Computed values

## N atom in an interstitial site at the Σ5 (310) symmetric tilt grain boundary with tilt axis [001] in fluorite NiSi2, areal solute density 1/0.92 nm⁻²
PBEsol results
remark: not checked against measurements
minimum segregation energy over all sites, referenced to an interstitial site in bulk NiSi2 (negative = attractive): -1.75 eV